an isolated pair of neutral Br and Os atoms, lowest electronic state found, relative to the separate atoms
functional: scalar-relativistic ωB97M-V
remark: not checked against measurements
energy relative to the separated atoms at R = 0.35 Å: 9070.6 eV
energy relative to the separated atoms at R = 0.4 Å: 6218.7 eV
energy relative to the separated atoms at R = 0.45 Å: 4389.2 eV
energy relative to the separated atoms at R = 0.5 Å: 3135.2 eV
energy relative to the separated atoms at R = 0.6 Å: 1640.0 eV
energy relative to the separated atoms at R = 0.7 Å: 922.7 eV

Hf(OiPr)4 adsorbed on amorphous SiO2 with 4.1 Si-CH3 per nm², coverage 0.34 per nm², reacted: split into HfC9H21O3 (on O) and C3H7O (on Si), 1 Hf-O bond opened
functional: HSE06-D3//r2SCAN+rVV10
remark: not checked against measurements; one small patch, and a learned potential made the glass; counts from the monomer, though the vapour can be largely dimers; other products may be lower
adsorption energy with surface reaction, referenced to the gas-phase molecule (exothermic negative): -1.52 eV

3C-SiC in F-43m, Ta on C's site, charge +3, Ta relaxed off the site, like an interstitial beside a vacancy, no free-carrier scattering, 1e20 defects/cm³
functional: HSE06 (partly with r2SCAN force constants) + T-matrix and Boltzmann transport
remark: the same calculation in r2SCAN missed its lab check on dopants that give free carriers; the defect's scattering is probably a little low; may not be converged in the phonon mesh
phonon thermal conductivity kph at 300 K for a Casimir length of 20 nm: 23.3 W/(m·K)
phonon thermal conductivity kph at 300 K for a Casimir length of 100 nm: 39.8 W/(m·K)
phonon thermal conductivity kph at 300 K for a Casimir length of 1000 nm: 54.0 W/(m·K)

Si-terminated IrSi(011) slab (axes b < a < c) carrying adsorbed Si2Cl6
functional: rev-vdW-DF2
Cl-Si bond length of the adsorbed species: 2.05 Å
silicon–silicon bond length in the adsorbate: 2.35 Å